{"formula": "niobium diboride", "sg": "P6/mmm", "case": "neutral vacant Nb site, reference state for the removed atom: pure Nb", "xc": "r²SCAN", "remark": "not checked against measurements; the real crystal is probably full of vacancies, unlike this ideal one", "defect formation energy [eV]": 1.34}